tetragonal Al₄La₂MgPd₃ (P4̄m2, no. 115); r2SCAN; imaginary part of the interband dielectric function at 3 eV 6.6; imaginary part of the interband dielectric function at 5 eV 7.9